gaseous BCl2(NEtMe)⁻, doublet, anion of: dichloro(ethylmethylamino)borane by ωB97X-D3(BJ) (remark: the ion is at best metastable) => Hirshfeld charge on the B atom -0.09 e, Hirshfeld charge on each Cl atom -0.29 e, Hirshfeld charge on the ethylmethylamido ligand -0.34 e, Hirshfeld spin population on the B atom 0.60, Hirshfeld spin population on each Cl atom 0.11, Hirshfeld spin population on the ethylmethylamido ligand 0.18
gaseous BCl2(NCO), name: dichloro(isocyanato)borane by ωB97X-D3(BJ) => Hirshfeld charge on the B atom 0.22 e, Hirshfeld charge on each Cl atom -0.06 e, Hirshfeld charge on the isocyanato ligand -0.11 e
gaseous BH3(CO), name: carbonyltrihydridoboron by ωB97X-D3(BJ) => Hirshfeld charge on the B atom -0.08 e, Hirshfeld charge on each H atom -0.04 e, Hirshfeld charge on the carbonyl ligand 0.20 e